TlHS in P2<sub>1</sub>/m by HSE06 => formation enthalpy -0.26 eV atom⁻¹
HfPb<sub>3</sub>SiS<sub>7</sub> in P-1 by r²SCAN+rVV10 => net magnetization 0.00 μB per atom
lead(II) metasilicate in P2/c by r²SCAN, averaged at 300 K => direction-averaged hole mass 2.78 m_0
AgLiSe in F-43m by r2SCAN => static dielectric constant used in the polaron calculation 14.0